VCr2O6 (space group P42/mnm, no. 136), (001) surface, film thickness 17.1 Å by GGA-PBEsol → net magnetization 0.56 μ_B/atom